DFT results

formula	symmetry	functional	remark	E_f [eV/atom]
HfPt2Se4Te2	Cm	rev-vdW-DF2	-	-0.6
Sc2AsSb	P4/mmm	r²SCAN+SOC	doubtful: it includes the strain energy of another functional's geometry	-1.3
Ag4SiCS6	Pm	OFR2	doubtful: it includes the strain energy of another functional's geometry	-0.1
Mg3YLu2Co2Au	Amm2	r2SCAN meta-GGA	-	-0.2